HfO2/SiO2 on Si0.75Ge0.25(001) strained to Si, O atom (bonded to 3 Hf at 2.08 to 2.16 Å; 4.3 Å into the amorphous HfO2 from the SiO2/HfO2 interface nearest the channel's upper face) in a stack by HSE06 ΔSCF (remark: atoms' shifts narrowly missed their lab check; one small model of the interface; the alloy is an ordered stand-in; includes this model's interface dipole) => core-level O 1s binding-energy shift (relative to the mean line inside the amorphous SiO2 on the channel's upper face) -1.64 eV
amorphous HfO2 with 6.7 OH per nm², (cyclopentadienyl)tris(dimethylamido)hafnium adsorbed on a full inhibitor layer of acetic acid (bound by AcOH + OH* → C2H3O2* + H2O; 6.7 per nm²), 1.19 nm² cell by HSE06-D3(BJ)//r2SCAN+rVV10 (remark: not checked against measurements; one patch of a glass that a learned potential made) => molecular adsorption energy (negative if bound) -0.93 eV
Co/Si-terminated CoSi2(110) with adsorbed PF3 by optB88-vdW//rev-vdW-DF2 (remark: the same calculation in rev-vdW-DF2 missed its lab check) => adsorption energy (negative if bound) -1.47 eV, formation energy (against HF(g), PH3(g) and H2(g)) -3.01 eV
threefold-coordinated Si with two C and one N neighbours and an unpaired dangling bond, near the nitrided SiO2/4H-SiC(11-20) interface, 0.7 Å into the 4H-SiC from interface 2 by HSE06 (remark: one site in one model; this method failed its lab check) => transition level above valence band of amorphous SiO2 (0/-1) 5.36 eV, transition level below conduction band of amorphous SiO2 (0/-1) 2.11 eV
the gas-phase protolysis HfCl4 + HI → HfCl3I + HCl by CCSD(T)//ωB97X-D3(BJ) (remark: the same calculation in ωB97M-V missed its lab check on transition metals' reaction enthalpies) => reaction enthalpy at 298 K 12.6 kJ/mol
InGaZnO4 in the amorphous state, O atom (bonded to 1 In and 3 Zn; 3.18 Å from the defect) at interstitial H (charge +1; as a hydroxyl; nearest metals Ga at 2.5 Å, Zn at 2.5 Å, Zn at 2.7 Å, Ga at 2.8 Å and Ga at 3.0 Å) by r2SCAN (remark: such values missed their lab check; a learned potential made the glass; includes a lasting rearrangement of the glass) => quadrupole coupling C_Q of ¹⁷O -1.34 MHz, field-gradient asymmetry η 0.76
Ce-substituted Pca2₁ Hf0.5Zr0.5O2, 6.25% of cation sites, (111) film at -1% biaxial strain, one quasi-random Hf15Zr15Ce2O64 cell, uniform polarization reversal with oxygen crossing the cation planes, through Pbcm by HSE06 on r2SCAN+rVV10 geometries => theoretical band gap (at the transition state) 4.01 eV
amorphous In-Ga-Zn oxide (In:Ga:Zn = 1:3:2), O atom (neighbours Ga at 1.86 Å (which has 4 O), Ga at 1.88 Å (4 O), Zn at 1.95 Å (4 O); 2.39 Å from the defect) at an O vacancy (charge 0; the missing O was bonded to 2 In, 1 Ga and 1 Zn; nearest metals In at 1.8 Å, In at 1.9 Å, Ga at 2.2 Å, Zn at 2.5 Å and Ga at 3.6 Å) by HSE06 ΔSCF on r2SCAN geometries (remark: not checked against measurements; a learned potential made the glass) => core-level O 1s binding-energy shift (relative to its element's mean in the defect-free film) 0.34 eV
CH3C(CH3)NH2* dissociation to CH3C(CH2)NH2* + H* at the (111) surface of rhodium by rev-vdW-DF2 (remark: not checked against measurements) => reaction energy (each species adsorbed separately) -0.22 eV
Pca2₁ Hf0.5Zr0.5O2 with 3.12% Mg on cation sites, compensated by vacancies on 1.56% of O sites, (001) film at -1% biaxial strain, one quasi-random Zr16Hf15MgO63 cell by r2SCAN (remark: not checked against measurements) => lattice constant a 5.205 Å, lattice constant b 4.999 Å, lattice constant c 5.120 Å
clean (100) surface of silicon with p(2×2) ordering of buckled dimers, C atom (bonded to 3 H and N; one of 4 alike) of intact adsorbed SiH2(NMe2)2, coverage 0.85 per nm² by r2SCAN+rVV10 (remark: partly dissociated, with a bond stretched by over 18%) => bond length C-H 1.09 Å, bond length C-N 1.48 Å, height above the adsorbate-free surface's top heavy atom 2.5 Å
sinoite (disilicon dinitride oxide), copper dopant on a silicon site (Cu_Si), charge +1, spin 2, about C1 symmetry, nucleus: Si with 1 O at 1.61 Å and 3 N at 1.71 to 1.74 Å, 3.19 Å from the atom with the most spin by HSE06 (remark: the isotropic part lacks core polarization) => isotropic ²⁹Si hyperfine coupling a 8.04 MHz, axial ²⁹Si hyperfine coupling b (A∥ = a + 2b) 0.12 MHz
amorphous In-Ga-Zn oxide (In:Ga:Zn = 4:2:3), Zn atom (neighbours O at 1.90, 1.91, 2.07 and 2.42 Å; nearest metal Zn at 2.85 Å; 2.22 Å from the defect) at an O vacancy (charge +1; the missing O was bonded to 1 In, 1 Ga and 2 Zn; nearest metals Ga at 1.9 Å, Zn at 2.2 Å, Zn at 2.2 Å, In at 2.9 Å and Ga at 3.2 Å) by HSE06 on r2SCAN geometries (remark: a learned potential made the glass; this form is never the stable one in HSE06) => net s spin on the atom (in its PAW sphere) 0.011 electrons, net p spin on the atom (in its PAW sphere) 0.020 electrons, net d spin on the atom (in its PAW sphere) 0.007 electrons
4H-silicon carbide, chlorine dopant on a carbon site (Cl_C), in its lowest form at each charge by DD-r2SCAN (remark: not checked against measurements) => relaxation volume (charge +3, Fermi level at the valence band top) 10.0 Å³, relaxation volume (charge +3, Fermi level at the conduction band bottom) 11.4 Å³, slope of the formation energy with tensile biaxial strain in the (001) plane (charge +3, Fermi level at the valence band top) -385 meV/%, slope of the formation energy with tensile strain under uniaxial stress along [100] (charge +3, Fermi level at the valence band top) -154 meV/%
lanthanum–gallium co-doped tetragonal Hf0.5Zr0.5O2 (P42/nmc), on 3.12% and 3.12% of cation sites respectively, with 1.56% of O sites vacant as compensation, stress-free, one quasi-random Hf15Zr15LaGaO63 cell by HSE06 (remark: the same calculation in r2SCAN+rVV10 missed its lab check; the tetragonal cell is distorted, and is tetragonal only on average; the cell is held, and may deform if free; linear only in small fields) => mean static permittivity (at fixed strain) 41.8, lowest principal static permittivity (at fixed strain) 19.8, middle principal static permittivity (at fixed strain) 41.3, highest principal static permittivity (at fixed strain) 64.4
bare (100)-oriented Si0.5Ge0.5 surface reconstructed into a p(2×2) pattern of tilted dimers, reaction PH2(tBu) → PH2* + tBu* (PH2(tBu) = (tert-butyl)phosphine), 1.22 nm² cell by r2SCAN+rVV10 (remark: this method missed its lab check on barriers; a lower path may exist; one random arrangement of the alloy) => activation barrier (from the adsorbed state) 2.64 eV, transition-state energy (relative to the separated reactants) 0.84 eV
NH2/NH-terminated β-Si3N4(0001) with 6.0 NH2 nm⁻² and 6.0 NH nm⁻², N atom (in C5H15N2Si; bonded to 2 C and Si; one of 2 alike) of the adsorbed product of the step N-H* + SiMe2(NMe2)2 → N-SiMe(NMe2)2* + CH4, coverage 0.67 per nm² by HSE06 ΔSCF on r2SCAN+rVV10 geometries (remark: its lab check passed, but had no case like this; the product may have lower forms) => core-level N 1s binding energy (from the vacuum level of the adsorbate-free surface, calibrated to one measured line) 402.50 eV, core-level N 1s binding-energy shift (relative to the substrate's own line) 2.07 eV
(CH3)3CNH2 on acac-precovered Ru(0001) (2.5 acac/nm²), 1.59 nm² cell, acac: acetylacetonate by RPBE//rev-vdW-DF2 (remark: the same calculation in rev-vdW-DF2 missed its lab check on clean surfaces) => adsorption energy (negative if bound) 1.03 eV
gaseous HfH2F2⁻, doublet, anion of: difluorodihydridohafnium by ωB97X-D3(BJ) => zero-point energy 0.362 eV, lowest harmonic wavenumber 74 cm-1, highest harmonic wavenumber 1524 cm-1
gas-phase reaction SiCl3OCH(CH3)2 → CH3CHCH2 + SiCl3OH by CCSD(T)//PBE0-D3(BJ) (remark: not checked against measurements) => reaction enthalpy at 298 K 66.1 kJ/mol
entrance-channel complex of the gas-phase TaF5 + SiCl3 → TaF4 + SiCl3F abstraction, doublet by r2SCAN-D4//ωB97X-D3(BJ) (remark: not checked against measurements; strong spin-orbit coupling is left out) => enthalpy at 298 K relative to the separated reactants -22.7 kJ/mol
aqueous cleavage of the Si-N bond of Si(NHSiH3)2(OH)-NHSiH3 (a cluster model of silicon nitride) by NH2OH (by its O), 3 further explicit waters, etchant at 1 mol/L, associative path by B3LYP-D4/C-PCM (remark: this method missed its lab check; ωB97M-V's Si-N barriers are far below those from measured etch rates) => Gibbs energy rise at 25 °C (between the two points that set ωB97M-V's barrier) 73.4 kJ/mol
bare tetragonal W2N(001), of the β-Mo2N type, reaction H2 → H* + H* (on the surface's metal atoms), 1.46 nm² cell by optB88-vdW//r2SCAN+rVV10 (remark: r2SCAN+rVV10 missed its lab check on barriers; its electronic state is in doubt; the slab has a lower form) => transition-state energy (relative to the separated reactants) -0.55 eV
dissociative attachment of a free electron to NbO(NH2)2 (gas phase, products Nb(NH2)2⁻ and O) by ωB97M-V//ωB97X-D3(BJ) (remark: not checked against measurements) => thermochemical threshold energy at 0 K 7.27 eV